an adatom of Al on free-standing monolayer InSe / rev-vdW-DF2 (remark: depends on the cell's size; the same atoms are lower as another defect; not checked against measurements) / E_f(q = 0), μ_Al = μ(fcc Al) 1.59 eV
N_Se + V_Se pair on opposite faces of a free-standing 2H-MoSe₂ monolayer / r2SCAN+rVV10 (remark: not checked against measurements) / neutral defect formation energy referenced to N₂ gas and solid Se 3.25 eV
free-standing 1T-HfS₂ monolayer with Fe at the Hf site / rev-vdW-DF2 (remark: not checked against measurements) / formation energy when neutral (from bcc Fe and hcp Hf) 4.85 eV
an adatom of S on free-standing monolayer WS2 (2H) under 2% biaxial compression / rev-vdW-DF2 (remark: not checked against measurements) / neutral defect formation energy (α-sulfur reference) 1.20 eV / defect formation energy in the neutral charge state, W-rich limit 2.43 eV / defect formation energy in the neutral charge state, S-rich limit 1.20 eV
Pt-site vacancy in a freestanding monolayer of the 1T polytype of PtSe₂ / rev-vdW-DF2 (remark: depends on the cell's size; not checked against measurements) / E_f(q = 0), μ_Pt = μ(fcc Pt) 3.13 eV / defect formation energy in the neutral charge state, Pt-rich limit 3.13 eV / defect formation energy in the neutral charge state, Se-rich limit 2.25 eV
I atom occupying the N lattice site of a freestanding h-BN single layer / HSE (remark: not checked against measurements) / formation energy when neutral (from solid I and N2 gas) 5.96 eV
interstitial Mo inside the layer of free-standing Janus 2H-MoSSe monolayer / HSE (remark: the same atoms are lower as another defect; not checked against measurements) / E_f(q = 0), μ_Mo = μ(bcc Mo) 4.55 eV
free-standing 1T-HfSe₂ monolayer with Zr at the Hf site / HSE (remark: a lower bound, as the guest's own compounds aren't counted; not checked against measurements) / E_form (neutral, Hf-rich, hcp Zr reservoir) -0.05 eV / E_form (neutral, Se-rich, hcp Zr reservoir) -4.70 eV